Simulation summary

RaSnO3 (No. 194) | r2SCAN+rVV10 | E_surf of the energetically most favourable (001) termination: 1.13 J/m^2
RaAl3Si (No. 129), face: (0 0 1) | r2SCAN | E_surf of the energetically most favourable (001) termination: 0.35 J/m^2 | (001) work function for the energetically most favorable termination: 1.86 eV
CaAg2GeS4 (I-42m), face: (0 0 1) | r2SCAN | E_surf of the energetically most favourable (001) termination: 0.28 J/m^2
Bi2O2Se (I4/mmm) | r2SCAN+rVV10 | E_surf of the energetically most favourable (001) termination: 0.69 J/m^2
BaYSc4Te8 (P2/m), face: (0 0 1) | r2SCAN | E_surf of the energetically most favourable (001) termination: 0.38 J/m^2
YZr2VO8 (No. 82) | r2SCAN | E_surf of the energetically most favourable (001) termination: 1.41 J/m^2
zinc-blende CuI, face: (0 0 1) | r2SCAN+rVV10 | E_surf of the energetically most favourable (001) termination: 0.23 J/m^2
Hf2Hg (No. 139), face: (0 0 1) | r2SCAN | E_surf of the energetically most favourable (001) termination: 1.09 J/m^2 | (001) work function for the energetically most favorable termination: 4.12 eV